Simulation summary

According to DFT-LDA, a neutral Ca vacancy in Ca2ZrPd9 (space group P4/mmm) (24-atom cell, from the pure elements) (remark: doubtful: it includes the strain energy of another functional's geometry) has a formation energy of 4.7 eV.
According to BEEF-vdW, a neutral O vacancy in NpOS (space group P4/nmm) (24-atom cell, from the pure elements) has a formation energy of 3.6 eV.
At the PET-MAD-S 1.6 (machine-learned potential) level, a neutral vacant Al site (VAl) (next to 8 Al, 1 Mo, 1 Ti and 2 W) in Al9MoWTi (space group Fmm2, orthorhombic) (36-atom simulation cell, with respect to the elemental phases) shows a formation energy of 1.5 eV.
According to HSE, a neutral vacant In site (VIn) in In3Co2Zr3 (space group P31m, trigonal) (24-atom simulation cell, with respect to the elemental phases) (remark: doubtful: it includes the strain energy of another functional's geometry) has a formation energy of 2.6 eV.
According to HSE, neutral interstitial He (He_{i}) in copper selenate (space group C2/c, monoclinic) (36-atom simulation cell, with respect to the elemental phases) (remark: doubtful: it includes the strain energy of another functional's geometry) has a formation energy of 0.3 eV.
At the GGA-PBEsol level, a neutral Zr antisite on the Sn site (ZrSn) in SnZrBa2O6 (space group Fm-3m, cubic) (40-atom simulation cell, with respect to the elemental phases) shows a formation energy of -5.1 eV.
According to OFR2, neutral interstitial N (N_{i}) in Pd2Te3 (space group R-3, rhombohedral) (in the palladium-rich limit, using a cell of 40 atoms) (remark: doubtful: it includes the strain energy of another functional's geometry) has a formation energy of 2.3 eV.
At the SevenNet-0 (machine-learned potential) level, a neutral vacant Y site (VY) in In2Rh3Y3 (space group P6_3/mcm, hexagonal) (32-atom simulation cell, with respect to the elemental phases) shows a formation energy of 2.6 eV.
At the r²SCAN level, a neutral Ca antisite on the Ni site (CaNi) in Ni3PdCaB (space group P6/mmm, hexagonal) (36-atom simulation cell, with respect to the elemental phases) shows a formation energy of 2.2 eV.
At the r2SCAN+D3(BJ) level, a neutral P antisite on the Al site (PAl) (next to 3 As and 1 P) in Al3GaP2As2 (space group R3m, rhombohedral) (32-atom simulation cell, with respect to the elemental phases) shows a formation energy of 3.1 eV.
At the vdW-DF2 level, a neutral V vacancy (site 3 of 4) in V15Ru (space group Pm-3m) (32-atom cell, Ru-rich) (remark: doubtful: it includes the strain energy of another functional's geometry) shows a formation energy of 1.9 eV.
At the GGA-PBEsol level, a neutral vacant Nb site (VNb) in NbZrSb (space group Pnma, orthorhombic) (24-atom simulation cell, with respect to the elemental phases) shows a formation energy of 1.3 eV.